First-principles data

Calculations on Ga2Na2O2SSe (space group Pm) with DFT (PBEsol) yield a mh* (harmonic average over directions) of 0.677 m0.

With TASK, we obtain for TiZrHfS6 (space group Cm) a mh* (harmonic average over directions) of 0.797 m0.

Calculations on Mg3ZnSi2O8 (space group R-3m) with HLE17 yield a mh* (harmonic average over directions) of 1.647 m0.

With DFT (r2SCAN), we obtain for Sn4Se7S (space group R3m) (remark: doubtful) a mh* (harmonic average over directions) of 0.680 m0.

With DFT (r2SCAN), we obtain for In2Sc2YN5 (space group Imm2) (remark: doubtful) a mh* (harmonic average over directions) of 0.476 m0.

Calculations on yttrium tantalate (YTaO4) (space group P4/nbm) with LAK (remark: doubtful) yield a mh* (harmonic average over directions) of 6.739 m0.

Calculations on cesium hexafluoroiodate(V) (CsIF6) (space group R-3) with DFT (r2SCAN) (remark: doubtful) yield a mh* (harmonic average over directions) of 4.489 m0.

Calculations on Ba4SiGeTe8 (space group Pm) with PBEsol+D3(BJ) yield a mh* (harmonic average over directions) of 0.330 m0.

With DFT (PBEsol), we obtain for CuCs4KO2Se (space group P4/mmm) (remark: doubtful) a mh* (harmonic average over directions) of 1.951 m0.

Calculations on AlSc3GeO8 (space group Cm) with DFT (PBEsol) yield a mh* (harmonic average over directions) of 1.953 m0, a modulus of rigidity (Hill average) of 55.85 GPa, a Young's modulus (Voigt–Reuss–Hill average) of 147.7 GPa, a Poisson's ratio (Voigt–Reuss–Hill average) of 0.322 and an aggregate compressional wave velocity VP of 7.191 km/s.

Calculations on In3AlBa2O8 (space group P3) with PBEsol+D3(BJ) yield a mh* (harmonic average over directions) of 0.814 m0.

Calculations on BaAgSi2P3 (space group P21/m) with DFT (r2SCAN) yield a mh* (harmonic average over directions) of 0.486 m0.

Calculations on CuLa2LiO2S2 (space group P-4m2) with DFT (r2SCAN) yield a mh* (harmonic average over directions) of 0.868 m0.

With r²SCAN+D4, we obtain for K4SeS5 (space group Cm) (remark: doubtful) a mh* (harmonic average over directions) of 2.418 m0.

With TASK, we obtain for CeOHI (space group R-3m) a mh* (harmonic average over directions) of 1.387 m0.

Calculations on TlNaRb2I4 (space group P2/m) with DFT (r2SCAN) yield a mh* (harmonic average over directions) of 1.248 m0.

Calculations on BiNa3S4 (space group I-43m) with MGGAC yield a mh* (harmonic average over directions) of 1.080 m0.

Calculations on AlRbSe2 (space group I4/mcm) with DFT (r2SCAN) (remark: doubtful) yield a mh* (harmonic average over directions) of 0.741 m0.

Calculations on CaZnGeSe4 (space group I-4) with r²SCAN+D3(BJ)-ATM yield a mh* (harmonic average over directions) of 0.869 m0.

Calculations on Rb2LuGaCl6 (space group R-3) with DFT (r2SCAN) (remark: doubtful) yield a mh* (harmonic average over directions) of 0.899 m0.

With DFT (PBEsol), we obtain for NbRhSi (space group F-43m) a mh* (harmonic average over directions) of 0.389 m0, a modulus of rigidity (Hill average) of 81.58 GPa, a Young's modulus (Voigt–Reuss–Hill average) of 215.8 GPa, an elastic stiffness c11 of 283.0 GPa and an elastic stiffness c12 of 162.7 GPa.

Calculations on PbSnAg2Br6 (space group Cm) with DFT (PBEsol) yield a mh* (harmonic average over directions) of 0.823 m0, a modulus of rigidity (Hill average) of 3.49 GPa, a Young's modulus (Voigt–Reuss–Hill average) of 9.76 GPa, a maximum zone-centre vibrational frequency of the computational cell of 158.5 cm^-1, a Poisson's ratio (Voigt–Reuss–Hill average) of 0.398 and an aggregate compressional wave velocity VP of 2.058 km/s.

With DFT (PBEsol), we obtain for Bi2Ba2O2S3 (space group C2/m) (remark: doubtful) a mh* (harmonic average over directions) of 0.699 m0.

With DFT (PBEsol), we obtain for AuCaSrP (space group F-43m) a mh* (harmonic average over directions) of 0.130 m0, a modulus of rigidity (Hill average) of 28.87 GPa, a Young's modulus (Voigt–Reuss–Hill average) of 73.80 GPa, an elastic stiffness c11 of 118.6 GPa and an elastic stiffness c12 of 23.83 GPa.

With DFT (r2SCAN), we obtain for GaAl2P2Sb (space group Imm2) a mh* (harmonic average over directions) of 0.261 m0.

Calculations on KIrS2 (space group P-3m1) with optB88-vdW yield a mh* (harmonic average over directions) of 0.955 m0, a modulus of rigidity (Hill average) of 41.55 GPa, a Young's modulus (Voigt–Reuss–Hill average) of 105.8 GPa, an elastic stiffness c11 of 151.0 GPa and an elastic stiffness c12 of 57.52 GPa.

Calculations on FrK3I4 (space group Cmmm) with DFT (r2SCAN) yield a mh* (harmonic average over directions) of 1.230 m0.

With rMGGAC, we obtain for IrPbNaH6 (space group P3m1) a mh* (harmonic average over directions) of 1.248 m0.

Calculations on SnSrTe2 (space group Cm) with DFT (PBEsol) yield a mh* (harmonic average over directions) of 0.115 m0.

Calculations on Ca2BaNa3P2Sb (space group Amm2) with r²SCAN+D4 yield a mh* (harmonic average over directions) of 0.452 m0, a maximum zone-centre vibrational frequency of the computational cell of 246.1 cm^-1 and a mixing energy relative to Na3Ba3P2Sb and Na3Ca3P2Sb in the P-62m structure of 12.11 meV per atom.

Calculations on IrPbCsH6 (space group P3m1) with DFT (PBEsol) yield a mh* (harmonic average over directions) of 1.641 m0, a modulus of rigidity (Hill average) of 10.84 GPa, a Young's modulus (Voigt–Reuss–Hill average) of 27.68 GPa, an elastic stiffness c11 of 48.72 GPa and an elastic stiffness c12 of 19.73 GPa.

Calculations on Zn2MgBeTe4 (space group P-42m) with DFT (r2SCAN) yield a mh* (harmonic average over directions) of 0.430 m0, a maximum zone-centre vibrational frequency of the computational cell of 401.4 cm^-1 and a mixing energy relative to BeZn3Te4 and BeMg3Te4 in the P-43m structure of 13.42 meV per atom.